First-principles data

Calculations on the reaction Hf(NMe2)4 → Hf(NMe2)3* + NMe2* (Hf(NMe2)4 = tetrakis(dimethylamido)hafnium) at a full inhibitor layer of 1-octanethiol (bound by OctSH → C8H17S* + ½ H2; 6.1 per nm²), less one molecule per cell, on bare W(110) (1.48 nm² cell) with rev-vdW-DF2//r2SCAN+rVV10 (remark: not checked against measurements; from a constrained structure, not a true saddle; the inhibitors move aside, over an unknown barrier) yield an apparent activation energy relative to the separated reactants of 6.86 eV, an ETS − EIS, with the adsorbed state as initial state (IS) of 7.38 eV and an inhibitor-induced shift in transition-state energy (inhibited minus uninhibited surface, each at its best site) of 9.86 eV. With r2SCAN+rVV10, we obtain for the reaction [C4H9S]* + HfCp2Me2 → Me* + [C4H9S]Hf(C5H5)2Me (HfCp2Me2 = bis(cyclopentadienyl)dimethylhafnium) at a full inhibitor layer of butanethiol (bound by BuSH → C4H9S* + ½ H2; 6.1 per nm²), less one molecule per cell, on bare (111) face of copper (surface cell area 1.48 nm²) (remark: not checked against measurements; a structure isn't fully relaxed; from a constrained structure, not a true saddle) an apparent activation energy relative to the separated reactants of 3.14 eV and an ETS − EIS, with the adsorbed state as initial state (IS) of 3.77 eV. Calculations on the reaction Si-H* + MoOCl4 → Si-MoOCl3* + HCl on Si(100)-(2×1) with one Si–NH2 and one Si–H per dimer and all Si–NH2 sites along the same edge of the row (surface cell area 1.18 nm²) with r2SCAN+rVV10 (remark: this method missed its lab check on barriers) yield an apparent activation energy relative to the separated reactants of -0.44 eV. With r2SCAN+rVV10, we obtain for the reaction MoO2Cl2 → MoO2Cl2* (between the inhibitors) at a full inhibitor layer of butanethiol (bound by BuSH → C4H9S* + H*; 4.4 per nm²), less one molecule per cell, on bare NiSi(010), in the setting Pnma, whose b is the shortest axis (1.13 nm² cell) (remark: not checked against measurements; the reference layer relaxed to a lower form; the slab has a lower form; the top may be a constrained point on the way into the layer) an apparent activation energy relative to the separated reactants of -0.41 eV and an ETS − EIS, with the adsorbed state as initial state (IS) of 0.27 eV. Calculations on the reaction Ru(EtCp)2 → C14H17Ru* + H* (by C-H scission; Ru(EtCp)2 = bis(ethylcyclopentadienyl)ruthenium) on bare (10-10) face of ruthenium (surface cell area 0.92 nm²) with r2SCAN+rVV10 (remark: this method missed its lab check on barriers; crowded by its periodic images; its electronic state is in doubt; r2SCAN+rVV10's magnetism here may be an artefact) yield an apparent activation energy relative to the separated reactants of -3.50 eV. With r2SCAN+rVV10, we obtain for the reaction O-[C3H9Si]* + Ru(EtCp)2 → O-Ru(EtCp)* + [C3H9Si]EtCp (Ru(EtCp)2 = bis(ethylcyclopentadienyl)ruthenium) at a full inhibitor layer of (dimethylamino)trimethylsilane (bound by SiMe3(NMe2) + H* → SiC3H9* + C2H7N; 2.5 per nm²), less one molecule per cell, on a-Si2N2O with mixed termination (1.7 NH2 + 3.4 OH + 3.4 NH per nm²) (surface cell area 1.18 nm²) (remark: not checked against measurements; a higher saddle may lie on the way; from a constrained structure, not a true saddle; its edge-sharing tetrahedra may be unusually reactive; one patch of a glass that a learned potential made; the slab has a lower form) an apparent activation energy relative to the separated reactants of 3.37 eV and an ETS − EIS, with the adsorbed state as initial state (IS) of 4.15 eV. Calculations on the reaction O-H* + Ru(tmm)(CO)3 → O-Ru(CO)3(tmm·H)* (Ru(tmm)(CO)3 = tricarbonyl(trimethylenemethane)ruthenium) at a full inhibitor layer of (dimethylamino)dimethyl(octyl)silane (bound by SiMe2(nOct)(NMe2) + H* → SiC10H23* + C2H7N; 2.8 per nm²) on a-SiO2 with a surface OH coverage of 4.1 per nm² (surface cell area 1.45 nm²) with optB88-vdW//r2SCAN+rVV10 (remark: not checked against measurements; from a constrained structure, not a true saddle; one patch of a glass that a learned potential made; the slab has a lower form) yield an apparent activation energy relative to the separated reactants of 3.30 eV, an ETS − EIS, with the adsorbed state as initial state (IS) of 4.35 eV and an inhibitor-induced shift in transition-state energy (inhibited minus uninhibited surface, each at its best site) of 3.40 eV. With optB88-vdW//r2SCAN+rVV10, we obtain for the reaction [C4H11O3Si]* + Mo(CO)6 → [C4H11O3Si]Mo(CO)5* + CO at a full inhibitor layer of butyltrihydroxysilane (bound by Si(nBu)(OH)3 → SiC4H11O3* + ½ H2; 5.6 per nm²), less one molecule per cell, on bare (100) face of TiN (surface cell area 1.78 nm²) (remark: not checked against measurements; a higher saddle may lie on the way; a structure isn't fully relaxed; from a constrained structure, not a true saddle) an apparent activation energy relative to the separated reactants of 2.23 eV. With r2SCAN+rVV10, we obtain for the reaction [C6H5O3P]H* + Hf(NMe2)4 → [C6H5O3P]Hf(NMe2)3* + HNMe2 (Hf(NMe2)4 = tetrakis(dimethylamido)hafnium) at a full inhibitor layer of phenylphosphonic acid (bound by PhPO3H2 + OH* → PC6H5O3* + H* + H2O; 3.3 per nm²) on a-HfO2 with a surface OH coverage of 6.7 per nm² (surface cell area 1.19 nm²) (remark: not checked against measurements; one patch of a glass that a learned potential made; the top may be a constrained point on the way into the layer) an apparent activation energy relative to the separated reactants of 0.09 eV. Calculations on the reaction Ta(NMe2)5 → Ta(NMe2)4* + NMe2* (Ta(NMe2)5 = pentakis(dimethylamido)tantalum) on bare TaN(100), cubic phase, distorted (surface cell area 1.54 nm²) with RPBE//r2SCAN+rVV10 (remark: r2SCAN+rVV10 missed its lab check on barriers; a higher saddle may lie on the way; a structure isn't fully relaxed; its electronic state is in doubt; the ideal slab's distortion is peculiar to this cell; the saddle covers only part of the step; the saddle may be that of another motion) yield an apparent activation energy relative to the separated reactants of 1.42 eV and a largest on-path barrier, referenced to a local minimum along the path of 1.53 eV. Calculations on the reaction O-H* + MoO2Cl2 → O-MoO2Cl* + HCl at a full inhibitor layer of butylphosphonic acid (bound by BuPO3H2 → PC4H10O3* + H*; 2.8 per nm²) on wz-CoO(0001) with 5.7 bridging OH nm⁻², as a model of the native oxide on cobalt (surface cell area 1.40 nm²) with HSE06-D3(BJ)//r2SCAN+rVV10 (remark: not checked against measurements; an unconfirmed saddle; its electronic state is in doubt) yield an apparent activation energy relative to the separated reactants of 0.21 eV, an ETS − EIS, with the adsorbed state as initial state (IS) of 1.49 eV and an inhibitor-induced shift in transition-state energy (inhibited minus uninhibited surface, each at its best site) of 1.74 eV. With r2SCAN+rVV10, we obtain for the reaction [C6H6N]* + HfCl4 → Cl* + [C6H6N]HfCl3 at a full inhibitor layer of aniline (bound by aniline → C6H6N* + H*; 2.7 per nm²) on adsorbate-free amorphous Al2O3 (surface cell area 1.11 nm²) (remark: not checked against measurements; from a constrained structure, not a true saddle; one patch of a glass that a learned potential made; the products lie above the transition state) an apparent activation energy relative to the separated reactants of -0.58 eV. With rev-vdW-DF2//r2SCAN+rVV10, we obtain for the reaction [C2H4S2]H* + Hf(NMe2)4 → [C2H4S2]Hf(NMe2)3* + HNMe2 (Hf(NMe2)4 = tetrakis(dimethylamido)hafnium) at a full inhibitor layer of 1,2-ethanedithiol (bound by ethanedithiol + NH2* → C2H5S2* + NH3; 3.4 per nm²) on amorphous Si3N4 with surface densities of 4.3 NH2 and 4.3 NH per nm² (surface cell area 1.16 nm²) (remark: not checked against measurements; its edge-sharing tetrahedra may be unusually reactive; one patch of a glass that a learned potential made; the reference layer relaxed to a lower form; the slab has a lower form; the top may be a constrained point on the way into the layer) an apparent activation energy relative to the separated reactants of -0.53 eV and an ETS − EIS, with the adsorbed state as initial state (IS) of 0.18 eV. With RPBE//r2SCAN+rVV10, we obtain for the reaction Ru(EtCp)(dmpd) → C14H19Ru* + H* (by C-H scission; Ru(EtCp)(dmpd) = (2,4-dimethylpentadienyl)(ethylcyclopentadienyl)ruthenium) on bare (111) face of platinum (surface cell area 1.07 nm²) (remark: r2SCAN+rVV10 missed its lab check on barriers; a higher saddle may lie on the way; crowded by its periodic images; its electronic state is in doubt) an apparent activation energy relative to the separated reactants of 1.41 eV. Calculations on the reaction [C2H3O2]* + MoO2Cl2 → Cl* + [C2H3O2]MoO2Cl* at a full inhibitor layer of acetic acid (bound by AcOH + OH* → C2H3O2* + H2O; 4.1 per nm²), less one molecule per cell, on amorphous MoO3 with 4.1 OH/nm² (model of the native oxide on Mo) (surface cell area 1.46 nm²) with rev-vdW-DF2//r2SCAN+rVV10 (remark: not checked against measurements; a structure isn't fully relaxed; from a constrained structure, not a true saddle; one patch of a glass that a learned potential made; the reference layer relaxed to a lower form) yield an apparent activation energy relative to the separated reactants of 0.02 eV and an ETS − EIS, with the adsorbed state as initial state (IS) of 0.52 eV. Calculations on the reaction O-H* + MoO2Cl2 → O-MoO2Cl* + HCl at a full inhibitor layer of 3-hexyne (bound by hexyne + H* → C6H11*; 2.7 per nm²), less one molecule per cell, on amorphous WO3 with 4.1 OH per nm² (a model of tungsten's native oxide) (1.46 nm² cell) with rev-vdW-DF2//r2SCAN+rVV10 (remark: not checked against measurements; one patch of a glass that a learned potential made; the top may be a constrained point on the way into the layer) yield an apparent activation energy relative to the separated reactants of 0.05 eV, an ETS − EIS, with the adsorbed state as initial state (IS) of 0.50 eV and an inhibitor-induced shift in transition-state energy (inhibited minus uninhibited surface, each at its best site) of 0.16 eV.